Calculated properties

At the r²SCAN level, Zr substituting for Nb in NbRu2Al in Fm-3m (1 in 8) shows a lattice parameter a of 6.168 angstrom, a mean distance between the dopant and its 8 nearest neighbours of 2.710 angstrom and a volume change per atom of 0.652 %.
At the PBEsol level, tin at the germanium position (Sn_{Ge}) in CdGeRb₂ in #63 (1 of 8 replaced) shows a substitution energy of -0.30 eV.